First-principles data

| Compound | Symmetry | Case | Theory | Result |
|---|---|---|---|---|
| Ba2PdBi5 | I4mm | - | r2SCAN+rVV10 | unscreened plasma energy of free electrons 3.79 eV; least unscreened plasma energy over polarisations 3.05 eV; lowest plasmon 10.08 eV; plasmonic quality −ε1/ε2 at 633 nm 0.48; sunlight absorbed by an opaque piece 39 %; daylight through a 10 nm film 34 % |
| Sc5S7 | C2/m | - | DFT (r2SCAN) | bulk modulus 90 GPa |
| Ba6Ga2NF | Fm-3m | - | r2SCAN+rVV10 | interband ε2 (3 eV) 7.0; interband ε2 (5 eV) 3.9 |
| ScZr2Cu3 | P4/mmm | - | DFT (r2SCAN) | largest spin moment within a sphere 0.39 μB |
| La3Pd5 | P-62m | - | DFT (r2SCAN) | reflectance (450 nm) 45 %; reflectance (550 nm) 46 %; reflectance (633 nm) 45 %; reflectance (650 nm) 45 % |
| Sn4SF6 | Cmc21 | 119Sn Mössbauer resonance | r2SCAN+rVV10 | mean isomer shift against CaSnO3 or SnO2 3.43 mm/s |
| Rh4GaAs | Pmc21 | - | DFT (r2SCAN) | colour CIELAB (L*) 81; colour CIELAB (a*) 1; colour CIELAB (b*) 3; colour CIELAB (C*) 3 |
| Fe5Al | P4/mmm | - | DFT (r2SCAN) | magnetisation 2.04 T; spin polarisation at Fermi level -48 % |
| Hf4GaP | P4/mcc | - | DFT (r2SCAN) | mean Bader basin volume (Hf) 17.9 Å³; mean Bader basin volume (Ga) 20.2 Å³; mean Bader basin volume (P) 19.5 Å³ |
| MnPt8 | I4/mmm | - | DFT (r2SCAN) | shear modulus 83.9 GPa; Young's modulus 226 GPa; Poisson ratio 0.35; density 19.7 g/cm³; hydrostatic bulk modulus 251 GPa; universal anisotropy index 0.43 |
| Sc4Ni2PdZn | R-3m | - | DFT (r2SCAN) | reflectance (450 nm) 38 %; reflectance (550 nm) 38 %; reflectance (633 nm) 38 %; reflectance (650 nm) 39 % |
| C16H24Cl4N2Pd | C2 | - | r2SCAN+rVV10 | mean Bader basin volume (N) 12.2 Å³; mean Bader basin volume (H) 5.9 Å³; mean Bader basin volume (Pd) 21.8 Å³; mean Bader basin volume (C) 10.8 Å³; mean Bader basin volume (Cl) 29.9 Å³ |
| UNiP2 | I4/mmm | - | hybrid DFT (HSE06) | computed band gap 0.0 eV |
| C9H9NO2S | P-1 | - | r2SCAN + SOC | valence spin splitting 0.00 meV; valence spin splitting coefficient α 0.00 eV Å; conduction spin splitting 0.00 meV; conduction spin splitting coefficient α 0.00 eV Å |
| C16H16ClN3O4 | P-1 | - | r2SCAN+rVV10 | electrons per atom (filled shells, N 2p) 3.1; band centre from the valence band top (filled shells, N 2p) -4.39 eV; electrons per atom (filled shells, Cl 3p) 5.2; band centre from the valence band top (filled shells, Cl 3p) -2.25 eV |
| NdFe2Si2 | I4/mmm | - | DFT (r2SCAN) | site moments without 4f moments (Fe) 2.66 μB; site moments without 4f moments (Si) -0.07 μB |